First-principles data

Calculations on Ta2GaC (R-3m) with SevenNet-0 (machine-learned potential) yield a formation energy of -0.55 eV per atom.
With HSE03, we obtain for fcc Mo a density of states within about 0.2 eV of the Fermi level of 1.070 states/eV per atom and a mean Fermi velocity of 6.104 10⁵ m/s.
With evGW0@r2SCAN, we obtain for MgHg3S4 (R3m) (on the lattice of MgCd3S4) a theoretical smallest direct gap of 0.843 eV.
With HSE, we obtain for MgCd2Hg2Te5 (I-4m2) a theoretical smallest direct gap of 1.007 eV.
Calculations on BaPdC2O6 (R-3m) with r²SCAN yield a formation energy of -1.62 eV per atom.
Calculations on Pb4Hg2SeTe5 (Cm) with HSE yield a theoretical band gap of 1.02 eV.
With HSE, we obtain for SrCuIn3 (I4mm) a theoretical band gap of 0.00 eV.
Calculations on Ruddlesden-Popper Ba2SnO4 (I4/mmm) (+3% shear strain between [110] and [001]) with PET-MAD-S 1.6 (machine-learned potential) yield an energy relative to the unstrained cell of 2.269 meV/atom and a shear stress of 1.493 GPa.
Calculations on MnCo2PtNi4 (P4/mmm) with GGA-PBEsol yield a bulk modulus of 211 GPa.
With evGW0@PBEsol, we obtain for ZrPt2Se6 (C2/m) (biaxially strained by -2.4% in the (001) plane) a theoretical smallest direct gap of 1.153 eV.
Calculations on D019 WIr3 with vdW-DF-cx yield a theoretical band gap of 0.00 eV.
With HSE, we obtain for wurtzite GaAs (P63mc) an onset of strong absorption (10 per μm) of 2.799 eV, a reflectance at 589 nm of 30.04 %, a refractive index at 589 nm of 3.418, an extinction coefficient at 589 nm of 0.155, a refractive index at 193 nm of 1.939 and an extinction coefficient at 193 nm of 2.917. Measurements on GaAs (cubic -43m, F-43m) find a refractive index of 3.6.